Calculated properties

crystal	symmetry	case	functional	remark	result
TiNb2N3	P-6m2	-	HSE06 hybrid DFT	-	electronic DOS in a window of about ±0.2 eV centered on the Fermi energy 0.274 states/eV per atom
Al3ZnMg3Ge2	#189	(10-10) surface, 5.8 Å film	vdW-DF-cx	-	electronic DOS in a window of about ±0.2 eV centered on the Fermi energy 0.541 states/eV per atom
PdCu2Al	F-43m	(110) surface, 6.3 Å film	r2SCAN meta-GGA	doubtful	electronic DOS in a window of about ±0.2 eV centered on the Fermi energy 0.425 states/eV per atom
VB2	-	(10-11)-cut slab, about 8 Å thick, with Ta for the outermost V	DFT (PBEsol)	-	electronic DOS in a window of about ±0.2 eV centered on the Fermi energy 0.296 states/eV per atom
TiPd2In	P63/mmc	(10-10) surface, 3.8 Å film	DFT (PBEsol)	-	electronic DOS in a window of about ±0.2 eV centered on the Fermi energy 1.382 states/eV per atom
Mo3Zr2Ge4	#14	(1 0 0) surface, 12.8 Å film	r2SCAN meta-GGA	-	electronic DOS in a window of about ±0.2 eV centered on the Fermi energy 0.637 states/eV per atom
Ti3Ru2Cu	P4/mmm	-	r2SCAN meta-GGA	-	electronic DOS in a window of about ±0.2 eV centered on the Fermi energy 0.678 states/eV per atom
CrNbP	#189	(10-10) surface, 5.5 Å film	r2SCAN meta-GGA	-	electronic DOS in a window of about ±0.2 eV centered on the Fermi energy 0.613 states/eV per atom; spin polarisation near the Fermi level 17.10 %; max. atomic spin moment ms 2.618 μ_B
RuGeSi	#129	(1 0 0) surface, 10.2 Å film	BLYP	-	electronic DOS in a window of about ±0.2 eV centered on the Fermi energy 0.482 states/eV per atom
SnGa2Ca	#62	(0 0 1) surface, 11.3 Å film	r2SCAN+D3(BJ)	doubtful	electronic DOS in a window of about ±0.2 eV centered on the Fermi energy 0.373 states/eV per atom
V2Se3	P21/m	(010) surface, 6.5 Å film	DFT (PBEsol)	-	electronic DOS in a window of about ±0.2 eV centered on the Fermi energy 0.747 states/eV per atom
Pt3SSe3Te2	#8	(0 1 0) surface, 7.8 Å film	r2SCAN meta-GGA	-	electronic DOS in a window of about ±0.2 eV centered on the Fermi energy 0.462 states/eV per atom